First-principles data

fluorine-terminated m-ZrO2(-111) with a F surface density of 18.0 nm⁻², reaction Zr(OiPr)4* → Zr vacancy + Zr(OiPr)4(g) at a top Zr atom (originally bonded to 6 F; already out on the surface, 6.4 Å from its lattice site), restructured surface, 1.33 nm² supercell by HSE06-D3(BJ)//r2SCAN+rVV10 (remark: not checked against measurements; includes a rearrangement of the surface; the surface has many rebuilt forms, and lower ones may exist; the surface is metastable, as it has a lower form) => etch product desorption energy 4.14 eV
α-AlF3(01-12) at the hexacoordinated surface site, reaction Al(acnac)* + 2 F* → Al vacancy + AlF2(acnac)(g) (acnac = 4-iminopent-2-en-2-olate) at a top Al atom (originally bonded to 6 F), 1.92 nm² supercell by HSE06-D3(BJ)//r2SCAN+rVV10 (remark: not checked against measurements) => etch product desorption energy 5.18 eV